{"compound": "BaPtSi3", "space_group": "I4mm, tetragonal", "method": "r2SCAN meta-GGA", "colour CIELAB (L*)": 72, "colour CIELAB (a*)": 6, "colour CIELAB (b*)": -2, "colour CIELAB (C*)": 7}
{"compound": "ZrTiMoO6", "space_group": "Pc", "method": "r²SCAN+U", "volume [Å³/atom]": 11.6}